Simulation summary

GaAl₂As₃ in No. 156, constrained to the GaAl₂P₃ lattice by WC => harmonic average of the effective mass of holes over crystal directions 0.216 m_0
Ca4Bi2O in I4/mmm, +1.5% biaxial strain in the (100) plane by DFT-PBEsol => harmonic average of the effective mass of holes over crystal directions 0.171 m_0, strain-induced change in total energy 3.395 meV atom⁻¹, direction-averaged in-plane stress σip (positive for tension) 1.491 GPa
beta-acetonitrile (C2H3N) in Cmc21, at 1 GPa by r²SCAN+D3(BJ) => harmonic average of the effective mass of holes over crystal directions 1.617 m_0
C₂Cl₄N₃P in No. 63 by MS0 => harmonic average of the effective mass of holes over crystal directions 2.058 m_0
Bi2YInO6 in Pc, +1.2% biaxial strain in the (001) plane by DFT-r2SCAN (remark: doubtful) => harmonic average of the effective mass of holes over crystal directions 2.006 m_0
KSeO₂F in No. 11 by SOGGA11 => harmonic average of the effective mass of holes over crystal directions 3.361 m_0
ZnGa₂S₄ in No. 164, at p = 2 GPa by r²SCAN+D3(BJ) => harmonic average of the effective mass of holes over crystal directions 0.558 m_0
cotunnite-type CdF₂, +3% (010) biaxial strain, out-of-plane dimension fixed by DFT-r2SCAN => harmonic average of the effective mass of holes over crystal directions 5.633 m_0, strain-induced change in total energy 12.81 meV atom⁻¹, direction-averaged in-plane stress σip (positive for tension) 5.827 GPa